rev-vdW-DF2 run on hafnium zirconium titanium selenide (HfZrTiSe6) (Cm), uniaxial strain ∥ [100]: +2% finished: mean density of states in a window of roughly ±0.2 eV centred on EF = 0.179 states/eV per atom, strain energy per atom = 2.862 meV per atom, uniaxial normal stress (compression negative) = 2.007 GPa
DFT-PBEsol run on Sr2ZnAsPO8 (R3m) finished: photon energy at which the absorption coefficient reaches 10 μm⁻¹ = 4.061 eV, reflectance (589 nm) = 11.40 %, index of refraction at 589 nm = 2.020, extinction coefficient at 589 nm = 0.000, index of refraction at 193 nm = 2.300, extinction coefficient at 193 nm = 0.653
r2SCAN+rVV10 run on GaB2N2As (Fmm2), on the lattice of AlB2N2As (remark: doubtful) finished: harmonic mean of the directional hole effective masses = 0.828 m_e
DFT-r2SCAN run on ordered CaBiO2I0.25Br0.75 (Cm), biaxial ε∥ = -0.5%, (010) plane finished: cell volume per atom = 20.3 Å^3/atom
PET-OMat-S (machine-learned potential) run on PtCd3 (I4/mmm) finished: C44 = 33.35 GPa, VRH Poisson's ratio = 0.383
DFT (LDA) run on intermetallic Nb2FeIr (P4/mmm) (remark: doubtful) finished: magnetic moment per atom = 0.23 μB/atom
HLE17 run on V4AgAuS8 (Cm), at 3 GPa finished: mean density of states in a window of roughly ±0.4 eV centred on EF = 0.633 states/eV per atom
DFT-r2SCAN run on Ag5Tl3 (C2/m), on the lattice of Ag5Al3 finished: mean distance to the closest neighbouring atom = 2.751 Å, average Tl-site bond length (12 nearest neighbors) = 2.890 Å
DFT-PBEsol run on intermetallic TaCoNiPt (F-43m) finished: cell volume per atom = 13.0 Å^3/atom
GFN1-xTB (tight binding) run on molybdenum platinum sulfide (MoPt3S8) (C2/m) finished: mean density of states in a window of roughly ±0.4 eV centred on EF = 0.325 states/eV per atom
DFT-HSE06 run on yttrium oxide (Y3O2) (R-3m) finished: formation energy from the elements = -2.30 eV/atom
rVV10 run on C6H2Br4 (P21/c) (remark: doubtful) finished: harmonic mean of the directional hole effective masses = 2.352 m_e
SevenNet-0 (machine-learned potential) run on beryllium lithium fluoride (BeLi2F4) (I-42m) finished: formation energy from the elements = -2.99 eV/atom [experiment: BeLi2F4 (R-3): formation enthalpy = -544.25 kcal/mol (298 K)]
SevenNet-l3i5 (machine-learned potential) run on Al4Ti3C6 (R-3m) finished: bulk modulus B0 = 195 GPa
WC run on VCu2 (Cmcm) finished: mean density of states in a window of roughly ±0.4 eV centred on EF = 0.932 states/eV per atom
DFT (LDA) run on intermetallic PuZn2 (Fd-3m) finished: mean density of states in a window of roughly ±0.2 eV centred on EF = 1.768 states/eV per atom, spin polarization near the Fermi level = 76.07 %, highest spin magnetic moment among all atomic sites = 4.882 μB